| crystal | symmetry | method | B0 [GPa] |
|---|---|---|---|
| Co4Ni5Pt | Amm2, No. 38 | r2SCAN | 223 |
| Au9Mg2 | C2/m, No. 12 | PBEsol | 146 |
| SiY3 | Pnma, No. 62 | PBEsol | 58 |
| CoFePt6 | Fm-3m, No. 225 | r2SCAN | 245 |
| TiVCrMn | F-43m | MACE-MPA-0 (machine-learned potential) | 191 |
| Cu4Pd | C2/m, No. 12 | PET-OMat-S (machine-learned potential) | 149 |
| AgAu3Cs2Rb2S2Se2 | P1, No. 1 | PET-MAD-S 1.6 (machine-learned potential) | 15 |
| Sr2Bi2O2S3 | C2/m | PBEsol | 50 |